Simulation summary

According to DFT (r2SCAN), SnGeO4 (Cmmm) has a modulus of rigidity of 118 GPa and a modulus of elasticity of 302 GPa. According to DFT (r2SCAN), YZr4N4 (C2/m) has a modulus of rigidity of 119 GPa and a modulus of elasticity of 297 GPa. According to DFT (r2SCAN), Fe4Al3Si (I4/mmm) has a modulus of rigidity of 80 GPa and a modulus of elasticity of 191 GPa. According to DFT (r2SCAN), Lu2Co2I (P6_3/mmc) has a modulus of rigidity of 30 GPa and a modulus of elasticity of 78 GPa. At the DFT (r2SCAN) level, CdVO3 (Pnma) shows a modulus of rigidity of 34.3 GPa and a modulus of elasticity of 92 GPa. According to DFT (r2SCAN), Ni5Ir (C2/m) has a modulus of rigidity of 106 GPa and a modulus of elasticity of 277 GPa. At the r²SCAN+rVV10 level, AuInTe2 (I-42d) shows a modulus of rigidity of 15 GPa and a modulus of elasticity of 42 GPa. According to r²SCAN+U+rVV10, Sr2CuF6 (Cmce) has a modulus of rigidity of 31 GPa and a modulus of elasticity of 82 GPa.